Ga$_{2}$PAs (P-4m2), on the lattice of In2PAs; PET-OMat-S (machine-learned potential) (remark: without LO-TO splitting); highest Γ-point phonon frequency 249 cm-1
WMoS$_{3}$Se (Cm), -3% biaxial strain in the (100) plane; PET-OMat-S+D3(BJ) (machine-learned potential); atomic volume 17.3 Å^3/atom